At the r2SCAN+rVV10 level, trigonal Ge4S5Zn (P3m1) shows a cell volume per atom of 20.4 A^3/atom.